transition-state theory on r2SCAN+rVV10 predicts that AlCl3 adsorbed on a full inhibitor layer of (dimethylamino)trimethylsilane (bound by SiMe3(NMe2) + H* → SiC3H9* + C2H7N; 0.7 per nm²) on SiOCH model surface of methylated a-SiO$_2$ (2.8 Si-CH$_3$/nm², 1.4 OH/nm²) (supercell area of 1.45 nm²) (remark: not checked against measurements; one patch of a glass that a learned potential made; the slab may have a lower form; with estimated vibrations) has an E$_a$(molecular desorption, 250 °C) in the Arrhenius rate law of 1.15 eV, a log10 of the pre-exponential for desorption of the adsorbed molecule without reaction, in s⁻¹, at 250 °C of 18.0, a log10 of the molecular desorption rate constant in s⁻¹ at 150 °C of 4.3, a log10 of the molecular desorption rate constant in s⁻¹ at 250 °C of 7.0 and a log10 of the molecular desorption rate constant in s⁻¹ at 350 °C of 8.7.